monoclinic ZrO2, Ga substituting for Zr next to Ge substituting for Zr (Ga_Zr–Ge_Zr), charge 0, spin 1/2, about C1 symmetry, nucleus: Ga with 4 O at 1.89 to 1.94 Å, part of the defect, 2.46 Å from the atom with the most spin by DFT-HSE06 (remark: a lower, rearranged state exists; the isotropic part lacks core polarization) → ⁶⁹Ga principal hyperfine coupling constant (smallest in magnitude) -65.7 MHz, intermediate-magnitude principal value of the ⁶⁹Ga hyperfine tensor -67.3 MHz, principal value of A(⁶⁹Ga) with the greatest magnitude -72.0 MHz
TaCl5/Al-terminated Al3Ta(110) with an I precoverage of 4.3 nm⁻², lateral cell area: 1.4 nm² by RPBE//rev-vdW-DF2 (remark: a rough estimate, and no saddle; the path's top lies elsewhere) → ΔE_pen of the molecule through the layer, relative to the free gas-phase molecule 2.45 eV
N at a subsurface interstitial site of the Ni/Si-terminated NiSi(010) surface, b < a < c setting, N coverage 1.7 nm⁻², lowest-energy site 2.15–4.3 Å deep by BEEF-vdW on rescaled rev-vdW-DF2 geometries (remark: the same calculation in rev-vdW-DF2 missed its lab check on pure metals; run without spin, though it may be magnetic) → ΔE_abs for NH3(g) → N(abs) + 3/2 H2(g) (negative if exothermic) 2.61 eV, energy relative to adsorbed N 2.69 eV
beta-Ga2O3, W substituting for Ga (W_Ga), octahedrally coordinated Ga site, +2 charge state, spin with 1 unpaired electron, without carrier scattering, averaged over crystal directions by r2SCAN + T-matrix and Boltzmann transport (remark: this method missed its lab check on dopants that give free carriers; the defect's scattering is probably a little low; leaves out scattering by the defect's spin or reorientation) → lattice thermal conductivity (LTC) with 1 × 10^17 defects/cm^3 at room temperature 18.7 W/m-K, lattice thermal conductivity at room temperature for a defect concentration of 1 × 10¹⁸ cm⁻³ 18.7 W/m-K, lattice thermal conductivity κl (300 K, 1e19 defects/cm³) 18.0 W/m-K, kph (300 K, defect conc. 1e20 cm⁻³) 14.4 W/m-K, phonon heat conductivity for 1 × 10²¹ defects per cubic centimeter at room temperature 7.65 W/m-K
polar orthorhombic (Pca21) ZrO2 with Sn on 6.25% of the cation sites, biaxially strained (0%) (111) film, single Zr30Sn2O64 SQS, coherent polarization reversal through the tetragonal structure by DFT (LDA) (remark: the same calculation in r2SCAN+rVV10 missed its lab check; real films switch at far lower fields) → intrinsic coercive field from the maximum slope of the switching path, forward 10.7 MV/cm, intrinsic coercive field from the maximum slope of the switching path, backward 10.1 MV/cm
bixbyite In2O3 [Ia-3], Si on In's site next to Zn on In's site, charge 0, C1 symmetry, local vibrational mode: the highest of 4 found about its light atoms, mainly a stretch of O-Si by HSE06 at r2SCAN's lattice (remark: its lab check passed, but had no case like this; the structure may be metastable in r2SCAN) → harmonic frequency 827 1/cm
a-In–Ga–Zn–O with cation ratio In:Ga:Zn = 1:3:2, O atom (of a hydroxyl; neighbours Ga at 1.95 Å (which has 5 O), Ga at 1.99 Å (5 O); H at 0.974 Å; 0.97 Å from the defect) at interstitial H (charge +1; as a hydroxyl; nearest metals Ga at 2.5 Å, Ga at 2.5 Å, Ga at 3.3 Å, Zn at 3.4 Å and Ga at 3.5 Å) by DFT-r2SCAN (remark: not checked against measurements; a learned potential made the glass; without the cell's charged background, about 0.2 eV higher per unit of positive charge; with the core hole its sign may differ) → O 1s XPS binding energy shift (initial-state approximation) referenced to the mean of all O sites in the defect-free film 1.30 eV, initial-state O 1s core-level binding energy shift relative to the same atom in the defect-free structure 1.62 eV
TaSi2 [P6222], Ir migration by the interstitial mechanism by RPBE on r2SCAN geometries (remark: not checked against measurements) → energy barrier for migration parallel to [100] 1.94 eV, activation energy for migration in three dimensions 2.25 eV, highest saddle-point energy along the Ir diffusion path relative to bulk Ir 4.35 eV